DFT results

Calculations on CsCuF3 in C2/c with HSE yield a computed bandgap energy of 4.9 eV.